{"formula": "Cu", "sg": "No. 225", "case": "bound vacancy–boron pair, B next to 12 Cu", "xc": "r2SCAN", "remark": "not checked against measurements", "binding energy of interstitial boron to the vacancy excluding ZPE (positive for attraction) [eV]": 1.05, "E_bind(B_i–vacancy) incl. ZPE (attraction positive) [eV]": 1.15}
{"formula": "TiC", "sg": "No. 225", "case": "V_Ti–B complex, B next to 4 C, host C displaced off the lattice sites", "xc": "RPBE on rescaled r2SCAN geometries", "remark": "not checked against measurements; the lone vacancy reconstructs, with host C displaced off the lattice sites", "binding energy of interstitial boron to the vacancy excluding ZPE (positive for attraction) [eV]": 2.45, "B–vacancy binding energy (relative to interstitial B, positive for attraction, with r2SCAN ZPE correction) [eV]": 2.47}
{"formula": "Co", "sg": "No. 194", "case": "bound vacancy–boron pair, ferromagnetic, B next to 12 Co", "xc": "PBEsol on rescaled RPBE geometries", "remark": "not checked against measurements", "binding energy of interstitial boron to the vacancy excluding ZPE (positive for attraction) [eV]": 2.05, "ZPE-corrected binding energy Eb between interstitial B and the vacancy (RPBE ZPE, positive when binding is favourable) [eV]": 2.15}
{"formula": "TiSi2", "sg": "Fddd", "case": "B trapped at a vacancy of Ti, B next to 4 Si and 2 Ti", "xc": "r2SCAN", "remark": "not checked against measurements", "binding energy of interstitial boron to the vacancy excluding ZPE (positive for attraction) [eV]": 0.34, "E_bind(B_i–vacancy) incl. ZPE (attraction positive) [eV]": 0.34}
{"formula": "OsAl", "sg": "No. 221", "case": "V_Os–B complex, B next to 7 Os and 1 Al, one Al atom moved from its own site to a site of Os", "xc": "r2SCAN", "remark": "not checked against measurements", "binding energy of interstitial boron to the vacancy excluding ZPE (positive for attraction) [eV]": 0.65, "E_bind(B_i–vacancy) incl. ZPE (attraction positive) [eV]": 0.74}
{"formula": "TiN", "sg": "No. 225", "case": "V_N–B complex, B next to 6 Ti", "xc": "r2SCAN", "remark": "not checked against measurements", "binding energy of interstitial boron to the vacancy excluding ZPE (positive for attraction) [eV]": 5.83, "E_bind(B_i–vacancy) incl. ZPE (attraction positive) [eV]": 5.84}
{"formula": "NiSi", "sg": "Pnma", "case": "B trapped at a vacancy of Si, B next to 6 Ni and 2 Si", "xc": "RPBE on rescaled r2SCAN geometries", "remark": "not checked against measurements", "binding energy of interstitial boron to the vacancy excluding ZPE (positive for attraction) [eV]": 2.16, "B–vacancy binding energy (relative to interstitial B, positive for attraction, with r2SCAN ZPE correction) [eV]": 2.19}
{"formula": "Pt", "sg": "Fm-3m", "case": "B trapped at a vacancy, B next to 5 Pt", "xc": "r2SCAN+rVV10 on rescaled r2SCAN geometries", "remark": "not checked against measurements; run without spin, though r2SCAN would give the crystal moments", "binding energy of interstitial boron to the vacancy excluding ZPE (positive for attraction) [eV]": 0.24, "B–vacancy binding energy (relative to interstitial B, positive for attraction, with r2SCAN ZPE correction) [eV]": 0.25}
{"formula": "Al", "sg": "No. 225", "case": "bound vacancy–boron pair, B next to 5 Al", "xc": "r2SCAN+rVV10 on rescaled r2SCAN geometries", "remark": "not checked against measurements", "binding energy of interstitial boron to the vacancy excluding ZPE (positive for attraction) [eV]": 0.20, "B–vacancy binding energy (relative to interstitial B, positive for attraction, with r2SCAN ZPE correction) [eV]": 0.21}
{"formula": "WSi2", "sg": "No. 139", "case": "V_Si–B complex, B next to 5 Si and 5 W", "xc": "RPBE on rescaled r2SCAN geometries", "remark": "not checked against measurements", "binding energy of interstitial boron to the vacancy excluding ZPE (positive for attraction) [eV]": 3.08, "B–vacancy binding energy (relative to interstitial B, positive for attraction, with r2SCAN ZPE correction) [eV]": 3.14}
{"formula": "Ti", "sg": "P63/mmc", "case": "B trapped at a vacancy, B next to 12 Ti", "xc": "r2SCAN+rVV10 on rescaled r2SCAN geometries", "remark": "not checked against measurements", "binding energy of interstitial boron to the vacancy excluding ZPE (positive for attraction) [eV]": 1.21, "B–vacancy binding energy (relative to interstitial B, positive for attraction, with r2SCAN ZPE correction) [eV]": 1.28}